Calculated properties

We ran r2SCAN on SrPdAl (Pbcm) and found that its average net Bader charge per Sr atom is 1.27 e, its average net Bader charge per Pd atom is -2.17 e and its average net Bader charge per Al atom is 0.91 e.
When BaAg$_{6}$Sb$_{2}$ (P4/mmm) is calculated with r2SCAN, the average net Bader charge per Ba atom is 1.36 e, the average net Bader charge per Ag atom is -0.05 e and the average net Bader charge per Sb atom is -0.53 e.
When YRhP (P2$_{1}$3) is calculated with r2SCAN, the average net Bader charge per Y atom is 1.75 e, the average net Bader charge per Rh atom is -0.87 e and the average net Bader charge per P atom is -0.88 e.
When Ca$_{3}$Mg$_{3}$In$_{2}$Ga (P$\bar{6}$2m) is calculated with r2SCAN, the average net Bader charge per Ca atom is 1.33 e, the average net Bader charge per Mg atom is 1.22 e, the average net Bader charge per In atom is -2.31 e and the average net Bader charge per Ga atom is -3.00 e.
We ran r2SCAN on Al$_{23}$B$_{50}$ (P$\bar{1}$) and found that its average net Bader charge per Al atom is 2.35 e and its average net Bader charge per B atom is -1.08 e.
We ran r2SCAN+U on NaAgPuCl6 (P-31c) and found that its average net Bader charge per Na atom is 0.88 e, its average net Bader charge per Ag atom is 0.70 e, its average net Bader charge per Pu atom is 2.28 e and its average net Bader charge per Cl atom is -0.64 e.
When Sr$_{2}$NAt (R$\bar{3}$m) is calculated with r2SCAN+rVV10, the average net Bader charge per Sr atom is 1.41 e, the average net Bader charge per N atom is -2.02 e and the average net Bader charge per At atom is -0.80 e.
When KCe(NH$_{2}$)$_{4}$ (C2/c) is calculated with r2SCAN, the average net Bader charge per K atom is 0.84 e, the average net Bader charge per Ce atom is 2.10 e, the average net Bader charge per N atom is -1.37 e and the average net Bader charge per H atom is 0.32 e.
When Sr$_{3}$Pt$_{3}$Ga (C2/m) is calculated with r2SCAN, the average net Bader charge per Sr atom is 1.35 e, the average net Bader charge per Pt atom is -1.46 e and the average net Bader charge per Ga atom is 0.35 e.
We ran r2SCAN+rVV10 on Eu(H$_{2}$PO$_{4}$)$_{2}$ (P1) and found that its average net Bader charge per Eu atom is 1.69 e, its average net Bader charge per H atom is 0.67 e, its average net Bader charge per P atom is 3.87 e and its average net Bader charge per O atom is -1.51 e.
We ran r2SCAN+U on NaHgNpBr$_{6}$ (P312) and found that its average net Bader charge per Na atom is 0.87 e, its average net Bader charge per Hg atom is 0.84 e, its average net Bader charge per Np atom is 2.00 e and its average net Bader charge per Br atom is -0.62 e.
We ran r2SCAN+rVV10 on KNb2PS10 (Pca21) and found that its average net Bader charge per K atom is 0.87 e, its average net Bader charge per Nb atom is 1.72 e, its average net Bader charge per P atom is 1.70 e and its average net Bader charge per S atom is -0.60 e.
We ran r2SCAN on BaTiTeO$_{6}$ (P312) and found that its average net Bader charge per Ba atom is 1.72 e, its average net Bader charge per Ti atom is 2.35 e, its average net Bader charge per Te atom is 3.42 e and its average net Bader charge per O atom is -1.25 e.
We ran r2SCAN on Sc$_{2}$ReB$_{6}$ (Pbam) and found that its average net Bader charge per Sc atom is 1.65 e, its average net Bader charge per Re atom is 0.23 e and its average net Bader charge per B atom is -0.59 e.
When Hf3Pd2Zn (P4mm) is calculated with r2SCAN, the average net Bader charge per Hf atom is 1.03 e, the average net Bader charge per Pd atom is -1.28 e and the average net Bader charge per Zn atom is -0.34 e.
We ran r2SCAN on Mg$_{2}$Pd$_{2}$Zn$_{15}$ (R$\bar{3}$m) and found that its average net Bader charge per Mg atom is 1.61 e, its average net Bader charge per Pd atom is -0.73 e and its average net Bader charge per Zn atom is -0.12 e.